Computed values

Formula; Symmetry; Functional; Result; lab value
CsK3Bi2O5; Cm; r²SCAN shifted to the HSE06 gap; "refractive index at 589 nm (along a) 1.84; refractive index at 589 nm (perpendicular to the ab plane) 1.91; refractive index at 589 nm (along b) 1.93"; -
CrKGeS3; P21/m; r²SCAN shifted to the HSE06 gap; "refractive index at 589 nm (at 19° from c) 2.57; refractive index at 589 nm (at 41° from a) 3.18; refractive index at 589 nm (along b) 3.38"; -
GaSnO2Cl; P21/m; r²SCAN+rVV10 shifted to the HSE06 gap; "refractive index at 589 nm (nearly perpendicular to the ab plane) 1.95; refractive index at 589 nm (at 3° from a) 1.96; refractive index at 589 nm (along b) 1.97"; -
LuSeI; Pmmn; r²SCAN+rVV10 shifted to the HSE06 gap; "refractive index at 589 nm (along a) 2.48; refractive index at 589 nm (along b) 2.48; refractive index at 589 nm (along c) 2.34"; -
orthorhombic CoErO3; -; r²SCAN+U shifted to the HSE06 gap; "refractive index at 589 nm (along a) 2.49; refractive index at 589 nm (along b) 2.43; refractive index at 589 nm (along c) 2.44"; -
C12H15N5O5; P-1; r²SCAN+rVV10 shifted to the HSE06 gap; "refractive index at 589 nm (at 37° from a) 1.52; refractive index at 589 nm (at 27° from c) 2.01; refractive index at 589 nm (at 21° from b) 2.15"; -
Fe7Se8; P3121; r²SCAN shifted to the HSE06 gap; "refractive index at 589 nm (across c) 4.05; refractive index at 589 nm (along c) 4.23"; -
CdBrF; P21/m; r²SCAN+rVV10 shifted to the HSE06 gap; "refractive index at 589 nm (at 27° from a) 1.81; refractive index at 589 nm (at 52° from c) 1.87; refractive index at 589 nm (along b) 1.87"; -
Rb2NiRhF6; I4/mmm; r²SCAN+U shifted to the HSE06 gap; "refractive index at 589 nm (across c) 1.69; refractive index at 589 nm (along c) 1.64"; -
szomolnokite (FeSO4·H2O); -; r²SCAN+U shifted to the HSE06 gap; "refractive index at 589 nm (at 53° from c) 1.63; refractive index at 589 nm (along b) 1.66; refractive index at 589 nm (at 26° from a) 1.70"; refractive index = 1.623 (szomolnokite, at 589 nm)
CrO5As; P21/c; r²SCAN+U+rVV10 shifted to the HSE06 gap; "refractive index at 589 nm (at 30° from c) 2.19; refractive index at 589 nm (at 15° from a) 2.20; refractive index at 589 nm (along b) 2.26"; -
Mg2VCl6; C2/m; r²SCAN+U+rVV10 shifted to the HSE06 gap; "refractive index at 589 nm (at 36° from c) 1.74; refractive index at 589 nm (at 49° from a) 1.78; refractive index at 589 nm (along b) 1.78"; -
CaAgVO4; P21/m; r²SCAN shifted to the HSE06 gap; "refractive index at 589 nm (along b) 1.86; refractive index at 589 nm (at 18° from a) 1.91; refractive index at 589 nm (at 14° from c) 1.96"; -
PrZn2PN4; I-42m; r²SCAN shifted to the HSE06 gap; "refractive index at 589 nm (across c) 2.53; refractive index at 589 nm (along c) 2.42"; -
LuAsO4; I41/amd; r²SCAN shifted to the HSE06 gap; "refractive index at 589 nm (across c) 1.81; refractive index at 589 nm (along c) 1.91"; -
EuRb2P2O7; C2/c; r²SCAN shifted to the HSE06 gap; "refractive index at 589 nm (at 8° from c) 1.60; refractive index at 589 nm (nearly perpendicular to the bc plane) 1.62; refractive index at 589 nm (along b) 1.62"; -